stannite-type Cu2CoSiS4 by DFT (LDA) (remark: not the ground state) -> DOS within ~0.4 eV of EF 0.474 states/eV per atom, spin polarization P close to the Fermi level -63.47 %, highest spin moment of any atom 2.132 Bohr magnetons
CsCl-type BeCo by DFT (LDA) -> DOS within ~0.4 eV of EF 1.046 states/eV per atom, spin polarization P close to the Fermi level -28.15 %, highest spin moment of any atom 0.336 Bohr magnetons